Simulation summary

| formula | symmetry | case | method | remark | result |
|---|---|---|---|---|---|
| AuAl | P21/m | stoichiometric crystal, cell with β = 92° | RPBE + transition-state theory with r2SCAN vibrations | the same calculation in r2SCAN missed its lab check on diffusion in compounds; a lower path may exist | local Arrhenius slope at 300 °C, as an activation energy, of the net-transport (not tracer) diffusivity of Au in the b direction 1.40 eV; log₁₀(Db / cm² s⁻¹) for net Au transport at 100 °C (non-tracer) -20.6; log₁₀(Db / cm² s⁻¹) for net Au transport at 300 °C (non-tracer) -14.1; log₁₀(Db / cm² s⁻¹) for net Au transport at 400 °C (non-tracer) -12.2 |
| the reaction cyclo[CH2CH2CH2CH2CH2CH2]* → cyclo[CH2CH2CH2CH2CH2CH]* + H* on Mo(321) | - | - | harmonic transition-state theory on r2SCAN+rVV10//rev-vdW-DF2 | the same calculation in rev-vdW-DF2 missed its lab check on barriers | log₁₀ of the forward rate constant kf (s⁻¹) at 200 °C 8.6; log₁₀ of the forward rate constant kf (s⁻¹) at 300 °C 9.3; log₁₀ of the forward rate constant kf (s⁻¹) at 400 °C 9.9; log₁₀(k_−1/s⁻¹), reverse step, per site with θ = 1 for each reacting adsorbate, T = 300 °C 0.4; log10 γ at 300 °C, γ = reaction probability per gas-surface collision 0.0 |
| bare W(110) | - | reaction Ru(EtCp)2 → C14H17Ru* + H* (by C-H scission; Ru(EtCp)2 = bis(ethylcyclopentadienyl)ruthenium) at a full inhibitor layer of butylphosphonic acid (bound by BuPO3H2 → PC4H10O3* + ½ H2; 5.4 per nm²), less one molecule per cell,, 1.48 nm² cell | r2SCAN+rVV10 | an unconfirmed saddle; the reference layer relaxed to a lower form | d(C–H) of the reacting pair at the TS 1.66 Å; d(H–W) of the reacting pair at the TS 1.79 Å; d(C–W) of the reacting pair at the TS 2.43 Å |
| ClF3 precursor or gas species adsorbed on hydroxylated anatase TiO2(001), terminal OH site density 4.7/nm² | - | coverage 0.78 per nm², intact | r2SCAN+rVV10 | partly dissociated, with a bond stretched by over 18%; the real surface's reconstruction is left out | d_min(F_ads-Ti_surf) 1.92 Å; d_min(Cl_ads-O_surf) 1.77 Å; largest adsorption-induced change in Cl-F bond length 0.460 Å |
| CH2NHC* → CHNHC* + H* on Ru(10-11) | - | - | optB88-vdW//rev-vdW-DF2 | not checked against measurements | ΔE of reaction with adsorbates at infinite separation -0.16 eV |
| SiO2 on Si(001) (model 4) | - | Si dangling bond (backed by three Si, a centre of the Pb family) near the interface, 1.3 Å into the Si from interface 1, total charge 0, reaction: Si• + H2 → Si-H + H | r2SCAN + harmonic transition-state theory | one path at one site in one model; the released atom ends up bonded, not free; only H's modes are counted; no tunnelling; the same calculation in HSE06 missed its lab check | forward H/D kinetic isotope effect at 125 °C 4.5; forward H/D kinetic isotope effect at 400 °C 2.8; deuterium kinetic isotope effect (kH/kD) for the backward reaction at 125 °C 2.9; deuterium kinetic isotope effect (kH/kD) for the backward reaction at 400 °C 2.0 |
| the reaction AlH(CH3)2F* → Al(CH3)2F* + H* on Al-terminated Al3Ti(110) | - | - | r2SCAN+rVV10//rev-vdW-DF2 | this method puts whole depositions too far uphill | ΔE of reaction with adsorbates at infinite separation -0.15 eV |
| reaction Co(EtCp)* → Co(cyclo[C(CHCH3)CHCHCHCH])* + H* on Al/Co-terminated CoAl(110) | - | - | rev-vdW-DF2 | the program warned about an electronic state | length of the breaking C-H bond in the transition state 1.75 Å; magnitude of the imaginary vibrational wavenumber at the saddle point, slab kept rigid 437 cm-1; q_ads(TS), net Bader charge -0.58 e; ΔE_ZPE‡ for the forward reaction -0.20 eV |
| fluorine-on-oxygen substitutional defect in InGaZnO4 (amorphous, 3 K/ps cooling) | - | at an O site originally bonded to Zn at 1.98 Å, In at 2.15 Å, In at 2.17 Å, In at 2.19 Å, Fermi level at the conduction band minimum, against ½F2 and ½O2 | HSE06 | a learned potential made the glass; not checked against measurements; one site in one model | energy required to form the defect in charge state +1 -1.10 eV; energy required to form the defect in charge state -1 1.34 eV |
| amorphous indium gallium oxide with an atomic In:Ga ratio of 3:1 | - | O atom (bonded to 3 In; 3.58 Å from the defect) at an O vacancy holding one H (charge -1; as H on metal; the missing O was bonded to 3 In and 1 Ga; nearest metals Ga at 1.6 Å, In at 2.3 Å, In at 2.6 Å, In at 3.0 Å and In at 3.6 Å) | HSE06 on r2SCAN geometries | such values missed their lab check; a learned potential made the glass; it may ionize in a larger cell; metals trap two of the electrons, and in HSE06 such forms are almost never as stable as charge +1; the sign means little, as η is near 1 | ¹⁷O QCC (C_Q) 4.50 MHz |
| amorphous In-Ga-Zn oxide (In:Ga:Zn = 10:1:1) | - | O atom (of a hydroxyl; neighbours Zn at 2.16 Å (which has 4 O), In at 2.31 Å (6 O), In at 2.34 Å (6 O); H at 0.980 Å; 0.98 Å from the defect) at interstitial H (charge -1; as a hydroxyl; nearest metals Zn at 2.5 Å, In at 2.6 Å, In at 2.6 Å, In at 3.0 Å and In at 3.3 Å) | LAK on r2SCAN geometries | such values missed their lab check; a learned potential made the glass; it may ionize in a larger cell; metals trap two of the electrons, and in HSE06 such forms are almost never as stable as charge +1 | ¹⁷O QCC (C_Q) -5.98 MHz; quadrupole asymmetry parameter η 0.72 |
| gaseous GeH3I | - | name: iodogermane | ωB97X-D3(BJ) | - | Ge–H interatomic distance (central atom to ligand) 1.528 Å; d(Ge–I) 2.490 Å; angle H-Ge-H 111 degrees; bond angle ∠(H–Ge–I) 108 degrees |
| Ta3Al2C | P4132 | r2SCAN structure | r2SCAN+SOC + Boltzmann transport with a constant mean free path | the same calculation in r2SCAN missed its lab check | apparent carrier conc. n_Hall at 295 K (from magnitude of avg. RH) 0.377 ×10²² cm⁻³; μ_Hall/ℓ (T = 295 K, MFP ℓ in nm) 4.35 cm²/(V s) |
| AlN(10-10), with one NH2 on each top Al and one H on each top N | - | reaction N-H* + N-AlCl2* → (N)2AlCl* + HCl (later ligand exchange; following N-H* + AlCl3 → N-AlCl2* + HCl; the grafted Al is bonded to one N and two NH2 of the surface), 0.93 nm² cell | r2SCAN+rVV10 | not checked against measurements | reaction energy to separated products at the most favourable site found 2.69 eV |
| gaseous ScMe⁻ | - | doublet, anion of: methylscandium | ωB97X-D3(BJ) | - | d(Sc–C) 2.289 Å |
| process AlFBr(g) + e⁻ → AlF(g) + Br⁺(g) + 2e⁻ | - | - | ωB97M-V//ωB97X-D3(BJ) | not checked against measurements | thermochemical reaction threshold ΔE(0 K) 13.69 eV |